According to ωB97X-D3(BJ), gaseous GeCl2(OH) (name: dichloro(hydroxo)germanium) has a minimum Ge–Cl distance between central atom and ligand of 2.140 Å, a longest center-to-ligand Ge–Cl distance of 2.158 Å, an internuclear separation R(Ge–O) of 1.769 Å, a chlorine–germanium–chlorine angle of 110 °, a smallest chlorine–germanium–oxygen angle of 105 ° and a largest Cl–Ge–O bond angle of 108 °. At the ωB97X-D3(BJ) level, gaseous GeCl2(SMe2) (name: dichloro(dimethyl sulfide)germanium) shows a minimum Ge–Cl distance between central atom and ligand of 2.227 Å, a longest center-to-ligand Ge–Cl distance of 2.240 Å, an internuclear separation R(Ge–S) of 2.529 Å, a chlorine–germanium–chlorine angle of 99 °, a smallest chlorine–germanium–sulfur angle of 88 ° and a largest Cl–Ge–S bond angle of 91 °. According to ωB97X-D3(BJ), gaseous GeCl3(NiPr2) (name: trichloro(diisopropylamino)germane) has a minimum Ge–Cl distance between central atom and ligand of 2.128 Å, a longest center-to-ligand Ge–Cl distance of 2.141 Å, an internuclear separation R(Ge–N) of 1.789 Å, a smallest ∠(Cl–Ge–Cl) of 105 °, a largest Cl–Ge–Cl bond angle of 107 ° and a smallest chlorine–germanium–nitrogen angle of 110 °. At the ωB97X-D3(BJ) level, gaseous GeCl3(OMe)⁻ (doublet, anion of: trichloro(methoxy)germane) shows a minimum Ge–Cl distance between central atom and ligand of 2.243 Å, a longest center-to-ligand Ge–Cl distance of 2.383 Å, an internuclear separation R(Ge–O) of 1.793 Å, a smallest ∠(Cl–Ge–Cl) of 101 °, a largest Cl–Ge–Cl bond angle of 150 ° and a smallest chlorine–germanium–oxygen angle of 95 °.